Q: What does r²SCAN give for CoNiPt2 (space group #123)?
A: The volume is 13.3 Å³ per atom.

Q: What does DFT-LDA give for AsBi2Sc4Te (space group #65)?
A: The volume is 23.5 Å³ per atom.

Task: estimate the GGA-PBEsol result for Al2AuMgPt2Zr3 (space group #38).
Answer: volume 18.1 Å³ per atom

Task: estimate the GGA-PBEsol result for Au2HfSr (space group #123).
Answer: volume 22.6 Å³ per atom